DFT results

| formula | case | method | remark | isotropic hyperfine coupling a<sub>iso</sub>(¹H) [MHz] | ¹H hyperfine coupling tensor principal component (smallest in magnitude) [MHz] | intermediate-magnitude principal value of the ¹H hyperfine tensor [MHz] | A<sub>max</sub>(¹H) (hyperfine principal value of largest magnitude) [MHz] |
|---|---|---|---|---|---|---|---|
| amorphous InGaZnO4 (cooled at 3 K/ps) | H atom (neighbours Zn at 1.82 Å (which has 4 O); nearest O at 2.52 and 2.54 Å) with the most spin in its sphere at interstitial H (charge 0; as H on metal; nearest metals Zn at 1.8 Å, Ga at 2.7 Å, Zn at 2.8 Å, Ga at 3.1 Å and Ga at 3.2 Å) | DFT-r2SCAN | a learned potential made the glass; this form is never the stable one in HSE06 | 1157 | 1154 | 1156 | 1159 |